Computed values

Q: What does MACE-MPA-0 (machine-learned potential) give for Ta2AlCo5 (C222) (remark: without LO-TO splitting)?
A: The maximum zone-center phonon frequency (no LO-TO splitting) is 323 cm^-1.

Q: What does r2SCAN+SOC give for Zr2GaN (Cm)?
A: The density of states within about 0.4 eV of the Fermi energy is 0.367 states/eV per atom.

Task: estimate the HSE06 hybrid DFT result for ordered MnAl0.5In1.5 (Fmmm) (remark: doubtful: the cell and its end members may not have kept one structure).
Answer: enthalpy of mixing ΔH_mix from the P4/mmm end members MnAl2 and MnIn2 40.93 meV atom⁻¹

Q: What does DD-r2SCANH give for Li2LaBiS4 (P2/m)?
A: The calculated band gap Eg is 2.76 eV.

Q: What does HSE06 hybrid DFT give for Na2In3Br5 (C2/m)?
A: The calculated band gap Eg is 2.52 eV.

Task: estimate the CAM-B3LYP result for ordered CuAlSe0.5Te1.5 (C2).
Answer: bulk elastic modulus 54 GPa

When unstrained C (diamond, Fd-3m) is measured, the band gap is 5.5 eV (300 K).
Task: estimate the HSE06 hybrid DFT result for C (Fd-3m) (+2.4% biaxial strain in the (110) plane, other dimensions held).
Answer: calculated band gap Eg 5.08 eV

Q: What does N12-SX give for Be4S3O (P-43m) (lattice parameters set to Be4Se3O values)?
A: The calculated band gap Eg is 3.81 eV.